{"formula": "RbNF6", "sg": "R-3, #148", "xc": "r²SCAN+rVV10", "magnetic moment per atom [Bohr magnetons per atom]": 0.00}
{"formula": "2H-TaS2", "sg": "P63/mmc, #194", "xc": "vdW-DF3-opt2", "magnetic moment per atom [Bohr magnetons per atom]": 0.00}
{"formula": "K2Li3AlSe4", "sg": "C222, #21", "xc": "DFT-r2SCAN", "magnetic moment per atom [Bohr magnetons per atom]": 0.00}
{"formula": "PrRuGe", "sg": "P4/nmm", "xc": "DFT-r2SCAN", "remark": "4f moments left out", "magnetic moment per atom [Bohr magnetons per atom]": 0.00}
{"formula": "ScMgAu2", "sg": "Fm-3m, #225", "xc": "DFT-PBEsol", "magnetic moment per atom [Bohr magnetons per atom]": 0.00}
{"formula": "LiCoF4", "sg": "Cmmm, #65", "xc": "DFT-HSE06", "magnetic moment per atom [Bohr magnetons per atom]": 0.00}
{"formula": "SrPtS", "sg": "Pnma, #62", "xc": "r²SCAN+rVV10", "magnetic moment per atom [Bohr magnetons per atom]": 0.00}
{"formula": "K4Te3", "sg": "R-3m, #166", "xc": "r²SCAN+rVV10", "magnetic moment per atom [Bohr magnetons per atom]": 0.00}
{"formula": "CuIn6", "sg": "P4/mmm, #123", "xc": "DFT-r2SCAN", "magnetic moment per atom [Bohr magnetons per atom]": 0.00}
{"formula": "Ca3ErGa2", "sg": "P21/m, #11", "xc": "DFT-r2SCAN", "remark": "4f moments left out", "magnetic moment per atom [Bohr magnetons per atom]": 0.00}
{"formula": "Zr2Cu2Zn", "sg": "P4/mbm, #127", "xc": "DFT-r2SCAN", "magnetic moment per atom [Bohr magnetons per atom]": 0.00}
{"formula": "Bi3SBr3", "sg": "P21/m, #11", "xc": "r²SCAN+rVV10", "magnetic moment per atom [Bohr magnetons per atom]": 0.00}